Boltzmann equation in r2SCAN+U run on cubic NaGdCu6O8 (Pm-3) (remark: without scattering by spins) finished: ratio of the best direction's lattice thermal conductivity to the worst's at 300 K by the Boltzmann equation in r2SCAN+U = 1.00, lattice thermal conductivity in its worst direction at 300 K by the Boltzmann equation in r2SCAN+U = 12.44 W/(m K), mean lattice thermal conductivity at 300 K by the Boltzmann equation in r2SCAN+U = 12.44 W/(m K)
Boltzmann equation in r2SCAN+U run on WMoO4 (Cmmm) (remark: without scattering by spins) finished: ratio of the best direction's lattice thermal conductivity to the worst's at 300 K by the Boltzmann equation in r2SCAN+U = 2.58, lattice thermal conductivity in its worst direction at 300 K by the Boltzmann equation in r2SCAN+U = 25.72 W/(m K), mean lattice thermal conductivity in r2SCAN+U at 300 K = 39.87 W/(m K)
Boltzmann equation in r2SCAN+U run on double perovskite Sr2CuTeO6 (remark: without scattering by spins) finished: ratio of the best direction's lattice thermal conductivity to the worst's at 300 K by the Boltzmann equation in r2SCAN+U = 1.28, lattice thermal conductivity in its worst direction at 300 K by the Boltzmann equation in r2SCAN+U = 2.40 W/(m K), mean lattice thermal conductivity at 300 K by the Boltzmann equation in r2SCAN+U = 2.85 W/(m K), mean lattice thermal conductivity in r2SCAN+U at 300 K in grains of 20 nm = 1.79 W/(m K)
Boltzmann equation in r2SCAN+U run on orthorhombic MgMo2O5 (Cmcm) (remark: without scattering by spins) finished: ratio of the best direction's lattice thermal conductivity to the worst's at 300 K by the Boltzmann equation in r2SCAN+U = 1.27, lattice thermal conductivity in its worst direction at 300 K by the Boltzmann equation in r2SCAN+U = 6.06 W/(m K), mean lattice thermal conductivity in r2SCAN+U at 300 K = 6.84 W/(m K)